Simulation summary

compound; space group; system; theory; result
intermetallic AuCu9In2; P3m1, #156; -; PBE; "a-axis lattice constant 2.857 Å; unit cell dimension c 25.16 Å; D_calc 9.323 g/cc; average nearest-neighbor distance 2.619 Å"
ordered Si0.5Ge0.25Sn0.25; P-6m2, #187; -; PBEsol; "a-axis lattice constant 4.052 Å; unit cell dimension c 13.45 Å; D_calc 4.299 g/cc; average nearest-neighbor distance 2.452 Å"
MgSn2O5; Cmcm; -; PBEsol; "a-axis lattice constant 3.946 Å; lattice parameter b 10.35 Å; unit cell dimension c 10.21 Å; D_calc 5.439 g/cc; average nearest-neighbor distance 2.019 Å; shortest bond length from O to its first coordination sphere 1.976 Å"
ordered Sn0.5Ge0.5Si2N4; Pm, #6; +0.5% biaxial strain in the (001) plane; PBE; "a-axis lattice constant 7.918 Å; lattice parameter b 3.050 Å; unit cell dimension c 7.999 Å; D_calc 4.110 g/cc; average nearest-neighbor distance 1.770 Å; shortest bond length from Ge to its first coordination sphere 1.873 Å"